First-principles data

We ran HSE06 with spin–orbit coupling on positive charge carriers (holes) in Na2UF8 (I4/mmm, no. 139) (remark: The holes are so heavy that they may hop rather than move in bands, which the calculation assumes) and found that its largest ratio of power factor to scattering time at 300 K is 7.4 ×10¹⁰ W/(m K² s), its largest ratio of power factor to scattering time at 600 K is 11 ×10¹⁰ W/(m K² s) and its largest ratio of power factor to scattering time at 900 K is 12 ×10¹⁰ W/(m K² s).
We ran HSE06 with spin–orbit coupling on positive charge carriers (holes) in CdCN3H6I3 (Cc, no. 9) and found that its largest ratio of power factor to scattering time at 300 K is 7.3 ×10¹⁰ W/(m K² s), its largest ratio of power factor to scattering time at 600 K is 12 ×10¹⁰ W/(m K² s) and its largest ratio of power factor to scattering time at 900 K is 13 ×10¹⁰ W/(m K² s).
We ran r2SCAN with spin–orbit coupling on electron carriers in AuAlTe2 (Pccm, no. 49) and found that its peak relaxation-time-normalized power factor at 900 K with S at least 100 μV K⁻¹ in absolute value is 13 ×10¹⁰ W/(m K² s).
When positive charge carriers (holes) in MgAlON (Pca21, no. 29) is calculated with r2SCAN with spin–orbit coupling, the largest ratio of power factor to scattering time at 300 K is 10 ×10¹⁰ W/(m K² s), the largest ratio of power factor to scattering time at 600 K is 17 ×10¹⁰ W/(m K² s) and the largest ratio of power factor to scattering time at 900 K is 23 ×10¹⁰ W/(m K² s).